First-principles data

Within TASK on r2SCAN geometries, 4H-SiC (P63mc) doped with 7.6×10²⁰ cm⁻³ Mn (1.56% of the Si sublattice) (r2SCAN cell dimensions of the dopant-free crystal, periodic neutral dopants, k site 4-fold coordinated by C, local point group 3m, spin-orbit effects excluded) (remark: not checked against measurements; another form is close in energy, and other methods may prefer it) is found to have a Mn-projected weight of the conduction-band edge of 12 % and an energy of the minority-spin conduction band edge relative to the majority-spin edge of -0.119 eV.